Simulation summary

ScNb3Fe8 in P-3m1 was studied in r2SCAN meta-GGA, where its bulk modulus B_0 equals 155 GPa.

CuO2 in Pnnm was studied in r2SCAN+U, where its bulk modulus B_0 equals 116 GPa.